Simulation summary

When gaseous NiCl2⁺ (doublet, cation of: nickel dichloride) is calculated with ωB97X-D3(BJ) (remark: a ground state's spin is unsure), the Ni-Cl distance (center to ligand) is 2.132 Å and the Cl-Ni-Cl angle is 75 degrees.